Formula & Symmetry & Functional & Energy of formation [eV per atom] \\
\hline
K₂CuBi & Cmcm & r²SCAN+rVV10 & -0.29 \\
InZr₃N₅ & P-1 & r²SCAN & -1.37 \\
K3Li2Ti2F11 & Pmma & r²SCAN+U & -3.38 \\
NbPTe₃Se & P-1 & r²SCAN+rVV10 & -0.34 \\
LaBiSnS5 & Pnnm & r²SCAN+rVV10 & -1.11 \\
Li₄Mn₂(CO₃)₃(O₂)₃ & R3c & r²SCAN+U & -1.54 \\
La₈Fe₄Ti₄SiAs₃N₁₂ & Pm & r²SCAN & -1.45 \\
MgBeS₂ & I-42d & r²SCAN+rVV10 & -1.39 \\
LaFeGa₄Ge₂ & P4/mmm & r²SCAN & -0.28 \\
RuRhInSb₄ & P4mm & r²SCAN+rVV10 & -0.12 \\
Nb₁₂Mn₃Fe & Fm-3 & r²SCAN & 0.01 \\
Na2NiCoO4 & Imma & r²SCAN & -1.46 \\
Ba3RhAs3 & Cmme & r²SCAN & -1.02 \\
LiVMoO₆ & Cm & r²SCAN+rVV10 & -2.35 \\
CaZrSe₃ & C2/m & r²SCAN & -1.77 \\
Sc3MgSi & Cmcm & r²SCAN & -0.31 \\